{"formula": "Sc2CF2", "sg": "#164", "case": "2D sheet, 1 layer", "xc": "HSE12s", "calculated E_g (direct) [eV]": 2.448}
{"formula": "PbSn2Se2Te", "sg": "#156", "xc": "PBEsol", "ΔH_f [eV per atom]": -0.4}
{"formula": "HfPd2Si2", "sg": "#139", "case": "(100) surface, 7.8 Å film", "xc": "r2SCAN", "surface formation energy [J/m²]": 1.8}
{"formula": "HfTiCrIr", "sg": "#139", "xc": "optPBE-vdW", "ΔH_f [eV per atom]": -0.5}
{"formula": "MgHfBi", "sg": "#139", "xc": "MACE-MPA-0 (machine-learned potential)", "elastic constant C44 [GPa]": 12.97, "Poisson's ratio (Voigt–Reuss–Hill average)": 0.347}
{"formula": "RbAu2AsS4", "sg": "#23", "xc": "DD-r2SCANH", "calculated largest E_g near the Fermi energy [eV]": 2.657, "calculated highest occupied to lowest unoccupied eigenvalue gap [eV]": 2.657}
{"formula": "Nb6AlGaC2", "sg": "#38", "xc": "PET-OMat-S (machine-learned potential)", "G_H [GPa]": 89.77, "VRH Young's modulus [GPa]": 230.4, "highest phonon frequency at q = 0 for the cell used in the calculation [cm⁻¹]": 624.9, "Poisson's ratio (Voigt–Reuss–Hill average)": 0.284, "polycrystalline longitudinal elastic wave velocity v_l [km s⁻¹]": 6.329, "aggregate shear-wave velocity V_S [km s⁻¹]": 3.479}
{"formula": "Rh3Pd", "sg": "I4/mmm", "case": "(100) surface, 5.7 Å film", "xc": "PBEsol", "surface formation energy [J/m²]": 2.5}
{"formula": "CaFeO2Cl", "sg": "C2/m", "xc": "HSE06", "remark": "not the ground state", "highest spin moment of any atom [μB]": 4.038}
{"formula": "elemental rhodium", "case": "substitutional gadolinium dopant, 1 in 27", "xc": "PBEsol", "near-Fermi-level density of states (DOS, window half-width ≈ 0.4 eV) [states/eV per atom]": 1.377, "spin polarisation near the Fermi level [%]": 0.42, "total magnetization of the cell [μB]": 6.715, "highest spin moment of any atom [μB]": 6.830}
{"formula": "silver tetracyanoborate", "sg": "#215", "case": "aluminum substitutional on nitrogen, 1 in 16", "xc": "r2SCAN+D3(BJ)", "remark": "doubtful: it includes the strain energy of another functional's geometry", "substitutional energy [eV]": 4.0}
{"formula": "TiAu3Zn2", "sg": "#123", "case": "(110) surface, 6.5 Å film", "xc": "PBEsol", "surface formation energy [J/m²]": 1.3}
{"formula": "4H-cadmium dibromide", "case": "2D sheet, 2 layers", "xc": "vdW-DF-cx", "electron affinity (EA) [eV]": 4.3}
{"formula": "La2BiO2", "sg": "#139", "case": "gallium substitutional on bismuth, 1 in 5", "xc": "r2SCAN", "lattice parameter a [Å]": 4.072, "cell length c [Å]": 14.21, "⟨d⟩ from the doped site to its 20 NNs [Å]": 3.915, "volume change per atom [%]": -0.440}
{"formula": "Sc2Ag3Ga2", "sg": "#12", "case": "mercury substitutional on gallium, 1 in 8", "xc": "LDA", "near-Fermi-level density of states (DOS, window half-width ≈ 0.4 eV) [states/eV per atom]": 0.576}
{"formula": "YTlP2Se6", "sg": "#4", "case": "chlorine substitutional on selenium (site 6 of 6), 8.33% Cl", "xc": "PBEsol", "calculated largest E_g near the Fermi energy [eV]": 1.090, "calculated highest occupied to lowest unoccupied eigenvalue gap [eV]": 0.000}
{"formula": "TiNbZn2", "sg": "P4/mmm", "case": "neutral N interstitial, 32-atom cell", "xc": "PBEsol", "near-Fermi-level density of states (DOS, window half-width ≈ 0.4 eV) [states/eV per atom]": 0.646}
{"formula": "Mg2Rh5B2Ge", "sg": "#127", "case": "gallium substitutional on germanium, 1 in 4", "xc": "r2SCAN+SOC", "substitutional energy [eV]": -0.4}
{"formula": "Pd4Ge", "sg": "#65", "case": "(100) surface, 8.0 Å film", "xc": "PET-MAD-S 1.6 (machine-learned potential)", "surface formation energy [J/m²]": 1.4}
{"formula": "Mo2STe3", "sg": "#156", "case": "neutral vacancy on the tellurium sublattice (site 4 of 6), 36-atom cell", "xc": "rVV10", "remark": "doubtful", "total magnetization of the cell [μB]": 0.124, "highest spin moment of any atom [μB]": 0.039}
{"formula": "BSF", "sg": "#11", "case": "bromine substitutional on sulfur, 1 in 16", "xc": "r2SCAN+D3(BJ)", "remark": "doubtful: the k-mesh, or the interpolation on it, may be too coarse", "⟨d⟩ from the doped site to its 3 NNs [Å]": 2.347}
{"formula": "MgCd3Zn2S6", "sg": "#157", "xc": "MACE-MPA-0+D3(BJ) (machine-learned potential)", "remark": "without LO-TO splitting", "maximum zone-center phonon frequency (no LO-TO splitting) [cm⁻¹]": 320}
{"formula": "Cd5S3Te2", "sg": "#44", "xc": "Stillinger-Weber (force field)", "lowest zone-centre optic mode frequency (negative when imaginary) [cm⁻¹]": 54.51}
{"formula": "MgHg4Te5", "sg": "#8", "case": "bromine substitutional on tellurium (site 5 of 5), 1 in 15", "xc": "HSE06", "remark": "doubtful: it includes the strain energy of another functional's geometry", "substitutional energy [eV]": 0.1}